According to r²SCAN, WNi4 in I4/m (+2% uniaxial strain along [100], other dimensions held) has a lowest q = 0 optical phonon frequency ν_opt (minus sign if imaginary) of 172.7 cm-1.